DFT results

According to DFT-PBEsol, Ag2HfSe3 (space group C2/m) has a hole mass (harmonic mean over directions) of 0.659 m_e. According to DFT-PBEsol, Hf$_{3}$CrAl$_{2}$C$_{2}$ (space group P3m1) has a volume of 14.9 Å³/atom. At the DFT (r2SCAN) level, Co$_{6}$NiTa$_{2}$Si$_{2}$ (space group P3m1) shows a lattice constant a of 3.930 Å, a lattice constant c of 9.813 Å, a density of 10.51 g/cm³ and a mean distance to the nearest neighbour of 2.344 Å. According to HSE12s, GaCu$_{2}$Ag (space group P4/mmm) has a density of states within about 0.2 eV of the Fermi level of 0.226 states/eV per atom, a mean Fermi velocity of 13.59 10⁵ m/s, an elastic constant C11 of 142.8 GPa, an elastic constant C12 of 61.14 GPa, an elastic constant C13 of 103.0 GPa and an elastic constant C33 of 101.1 GPa. According to r²SCAN+D3(BJ), C8H4F2O2 (space group C2/c) has an energy of formation of -0.36 eV/atom. At the PET-OMat-S (machine-learned potential) level, Pt$_{9}$AuSn$_{2}$ (space group P4/mmm) (+2% biaxial strain in the (001) plane) shows a volume of 16.7 Å³/atom. According to DFT-PBEsol, Cd2SeTe (space group P-4m2) (+3% uniaxial strain along [100]) has a hole mass (harmonic mean over directions) of 0.145 m_e, an energy relative to the unstrained cell of 3.384 meV/atom and a uniaxial stress, positive in tension of 1.225 GPa. According to PET-OMat-S (machine-learned potential), Mg4TiSnO8 (space group P-1) (-1% biaxial strain in the (001) plane) has an energy relative to the unstrained cell of 1.877 meV/atom and a mean in-plane stress, positive in tension of -2.466 GPa. According to rev-vdW-DF2, IrCu$_{4}$Ag$_{4}$ (space group I4/mmm) has a density of states within about 0.2 eV of the Fermi level of 0.395 states/eV per atom. According to DFT-PBEsol, RuWMoO$_{8}$ (space group Cm) (+1.5% biaxial strain in the (100) plane) (remark: doubtful) has an energy relative to the unstrained cell of 8.145 meV/atom. At the PBEsol+SOC level, WMo$_{2}$TaSe$_{8}$ (space group P3m1) shows a density of states within about 0.4 eV of the Fermi level of 0.227 states/eV per atom. According to r²SCAN+D3(BJ), YHCl$_{2}$ (space group P6$_{3}$/mmc) (+0.5% uniaxial strain along [1-100]) has a mean electron mass of 1.49 m_e.